DFT results

RbYO2 [P63/mmc, hexagonal], at 10 GPa / LDA / V/N: 14.8 Å³ per atom